First-principles data

According to BEEF-vdW, ScRh2Ni (P4/mmm) has a C<sub>13</sub> of 140.6 GPa, a C<sub>33</sub> of 211.2 GPa, a C<sub>44</sub> of 98.57 GPa, a ν<sub>H</sub> of 0.308, an aggregate compressional wave velocity V<sub>P</sub> of 5.427 km/s and a transverse acoustic velocity v<sub>T</sub> in polycrystalline form of 2.856 km/s.
According to rVV10, Zr<sub>2</sub>HfS<sub>2</sub>Se<sub>4</sub> (P3m1, #156) has a C<sub>13</sub> of 11.64 GPa, a C<sub>33</sub> of 43.46 GPa, a C<sub>44</sub> of 10.68 GPa and a ν<sub>H</sub> of 0.240.
At the DFT (PBEsol) level, Cs<sub>4</sub>ZnSb<sub>2</sub> (R-3m, #166) shows a C<sub>13</sub> of 5.30 GPa, a C<sub>33</sub> of 27.43 GPa, a C<sub>44</sub> of 2.84 GPa, a ν<sub>H</sub> of 0.315, an aggregate compressional wave velocity V<sub>P</sub> of 2.104 km/s and a transverse acoustic velocity v<sub>T</sub> in polycrystalline form of 1.093 km/s.
According to DFT (r2SCAN), TaPt<sub>2</sub> (I4/mmm, #139) has a C<sub>13</sub> of 189.1 GPa, a C<sub>33</sub> of 471.8 GPa, a C<sub>44</sub> of 95.03 GPa and a ν<sub>H</sub> of 0.365.
According to DFT (LDA), AgPN2 (I-42d) has a C<sub>13</sub> of 180.0 GPa, a C<sub>33</sub> of 295.0 GPa, a C<sub>44</sub> of 108.3 GPa, a ν<sub>H</sub> of 0.323, an aggregate compressional wave velocity V<sub>P</sub> of 7.142 km/s and a transverse acoustic velocity v<sub>T</sub> in polycrystalline form of 3.652 km/s.
At the DFT (PBEsol) level, CsKSe (P4/nmm, #129) shows a C<sub>13</sub> of 13.06 GPa, a C<sub>33</sub> of 28.36 GPa, a C<sub>44</sub> of 6.03 GPa, a ν<sub>H</sub> of 0.309, an aggregate compressional wave velocity V<sub>P</sub> of 2.648 km/s and a transverse acoustic velocity v<sub>T</sub> in polycrystalline form of 1.391 km/s.
According to LDA+U, MgMoTeO6 (P312) has a C<sub>13</sub> of 64.32 GPa, a C<sub>33</sub> of 151.7 GPa, a C<sub>44</sub> of 59.64 GPa, a ν<sub>H</sub> of 0.297, an aggregate compressional wave velocity V<sub>P</sub> of 6.241 km/s and a transverse acoustic velocity v<sub>T</sub> in polycrystalline form of 3.354 km/s.
At the DFT (r2SCAN) level, Mg<sub>2</sub>Cd<sub>2</sub>ZnTe<sub>5</sub> (R3m, #160) shows a C<sub>13</sub> of 26.42 GPa, a C<sub>33</sub> of 69.60 GPa, a C<sub>44</sub> of 12.86 GPa, a ν<sub>H</sub> of 0.334, an aggregate compressional wave velocity V<sub>P</sub> of 3.520 km/s and a transverse acoustic velocity v<sub>T</sub> in polycrystalline form of 1.756 km/s.